Compound & Case & Functional & Remark & Result \\
\hline
amorphous ternary oxide containing indium and zinc in a mole ratio of 1 to 1 & Zn atom (neighbours O at 1.91, 1.96 and 2.07 Å; H at 1.60 Å; nearest metal Zn at 2.82 Å; 1.6 Å from the defect) at an O vacancy with one H 2.3 Å away (charge -1; as H on metal; the missing O was bonded to 1 In and 3 Zn; the metals nearest to the vacant site are In at 1.5 Å, Zn at 1.7 Å, Zn at 1.9 Å, Zn at 2.4 Å and Zn at 3.4 Å) & LAK on r2SCAN geometries & such values missed their lab check; a learned potential made the glass; it may ionize in a larger cell; metals trap two of the electrons, and in HSE06 such forms are almost never as stable as charge +1; the sign means little, as η is near 1 & quadrupole coupling C_Q of ⁶⁷Zn 23.3 MHz; field-gradient asymmetry η 0.91 \\
amorphous ternary oxide containing gallium and zinc in a mole ratio of 1 to 2 & Zn atom (bonded to 4 O at 1.95 to 2.12 Å), defect-free quenched configuration #5 & r²SCAN & such values missed their lab check; a learned potential made the glass & quadrupole coupling C_Q of ⁶⁷Zn 24.4 MHz; field-gradient asymmetry η 0.74 \\
amorphous indium gallium zinc oxide with an atomic ratio of In:Ga:Zn = 2:1:3 & Zn atom (bonded to 4 O at 1.91 to 2.03 Å), defect-free quenched configuration #4 & r²SCAN & such values missed their lab check; a learned potential made the glass & quadrupole coupling C_Q of ⁶⁷Zn 19.8 MHz; field-gradient asymmetry η 0.66 \\
amorphous indium gallium zinc oxide with an atomic ratio of In:Ga:Zn = 1:1:4 & Zn atom (bonded to 4 O; 3.13 Å from the defect) at an O vacancy holding one H (charge -1; as H on metal; the missing O was bonded to 1 Ga and 2 Zn; nearest metals Ga at 1.6 Å, Zn at 1.7 Å, Zn at 2.3 Å, Zn at 3.1 Å and Zn at 3.2 Å) & LAK on r2SCAN geometries & such values missed their lab check; a learned potential made the glass; metals trap two of the electrons, and in HSE06 such forms are almost never as stable as charge +1 & quadrupole coupling C_Q of ⁶⁷Zn 45.3 MHz \\
amorphous indium gallium zinc oxide with an atomic ratio of In:Ga:Zn = 1:3:6 & Zn atom (bonded to 4 O; 3.09 Å from the defect) at interstitial H (charge -1; as H on metal; nearest metals Zn at 1.7 Å, Zn at 1.9 Å, Zn at 2.0 Å, Zn at 3.1 Å and Zn at 3.4 Å) & r²SCAN & such values missed their lab check; a learned potential made the glass; usually not the lowest form at this charge; includes a lasting rearrangement of the glass & quadrupole coupling C_Q of ⁶⁷Zn -22.1 MHz; field-gradient asymmetry η 0.87 \\
amorphous ternary oxide containing indium and zinc in a mole ratio of 1 to 5 & Zn atom (bonded to 5 O at 2.04 to 2.35 Å), defect-free quenched configuration #6 & HSE06 on r2SCAN geometries & such values missed their lab check; a learned potential made the glass & quadrupole coupling C_Q of ⁶⁷Zn 5.7 MHz \\
amorphous ternary oxide containing gallium and zinc in a mole ratio of 1 to 5 & Zn atom (bonded to 4 O; 2.43 Å from the defect) at an O vacancy with one H 2.6 Å away (charge -1; as H on metal; the missing O was bonded to 1 Ga and 2 Zn; the metals nearest to the vacant site are Zn at 1.4 Å, Zn at 1.5 Å, Zn at 1.8 Å, Ga at 2.5 Å and Zn at 2.9 Å) & LAK on r2SCAN geometries & such values missed their lab check; a learned potential made the glass; it may ionize in a larger cell; metals trap two of the electrons, and in HSE06 such forms are almost never as stable as charge +1; the sign means little, as η is near 1 & quadrupole coupling C_Q of ⁶⁷Zn -17.9 MHz \\
amorphous ternary oxide containing indium and zinc in a mole ratio of 1 to 2 & Zn atom (bonded to 4 O; 2.35 Å from the defect) at an O vacancy holding two H (charge +2; as one H on metal and a hydroxyl; the missing O was bonded to 1 In and 3 Zn; nearest metals Zn at 1.9 Å, Zn at 2.0 Å, In at 2.2 Å, Zn at 2.2 Å and Zn at 2.8 Å) & LAK on r2SCAN geometries & such values missed their lab check; a learned potential made the glass & quadrupole coupling C_Q of ⁶⁷Zn 31.4 MHz \\
amorphous indium gallium zinc oxide with an atomic ratio of In:Ga:Zn = 4:1:1 & Zn atom (bonded to 5 O; 2.89 Å from the defect) at interstitial H (charge -1; as a hydroxyl; nearest metals Zn at 2.3 Å, In at 2.6 Å, In at 2.6 Å, Zn at 2.9 Å and In at 3.0 Å) & HSE06 on r2SCAN geometries & such values missed their lab check; a learned potential made the glass; it may ionize in a larger cell; metals trap two of the electrons, and in HSE06 such forms are almost never as stable as charge +1 & quadrupole coupling C_Q of ⁶⁷Zn 12.3 MHz \\
amorphous ternary oxide containing gallium and zinc in a mole ratio of 1 to 1 & Zn atom (bonded to 4 O; 2.92 Å from the defect) at an O vacancy holding two H (charge +2; as one H on metal and a hydroxyl; the missing O was bonded to 1 Ga and 2 Zn; nearest metals Ga at 1.7 Å, Zn at 2.1 Å, Zn at 2.1 Å, Zn at 2.9 Å and Zn at 3.8 Å) & HSE06 on r2SCAN geometries & such values missed their lab check; a learned potential made the glass & quadrupole coupling C_Q of ⁶⁷Zn 27.5 MHz \\
amorphous indium gallium zinc oxide with an atomic ratio of In:Ga:Zn = 1:1:2 & Zn atom (bonded to 3 O at 1.87 to 1.99 Å), defect-free quenched configuration #7 & HSE06 on r2SCAN geometries & such values missed their lab check; a learned potential made the glass & quadrupole coupling C_Q of ⁶⁷Zn 50.4 MHz \\
amorphous indium gallium zinc oxide with an atomic ratio of In:Ga:Zn = 2:3:1 & Zn atom (bonded to 4 O; 2.77 Å from the defect) at interstitial H (charge -1; as a hydroxyl; nearest metals Ga at 2.3 Å, Zn at 2.5 Å, Zn at 2.8 Å, Ga at 2.9 Å and In at 2.9 Å) & LAK on r2SCAN geometries & such values missed their lab check; a learned potential made the glass; it may ionize in a larger cell; metals trap two of the electrons, and in HSE06 such forms are almost never as stable as charge +1 & quadrupole coupling C_Q of ⁶⁷Zn -16.9 MHz \\